Crystal; System; Theory; Remark; Energy difference with respect to the film in the monoclinic phase [meV per formula unit]
tetragonal (P42/nmc) Hf0.5Zr0.5O2 with Ga on 12.5% of the cation sites and compensating vacancies on 3.12% of the O sites; clamped to the polar phase's (111) plane at -2% biaxial strain, in its own lowest orientation, one quasi-random Hf14Zr14Ga4O62 cell; PBEsol; "the same calculation in r2SCAN+rVV10 missed its lab check; the monoclinic phase is strongly distorted; the tetragonal cell is distorted, and is tetragonal only on average"; -27.5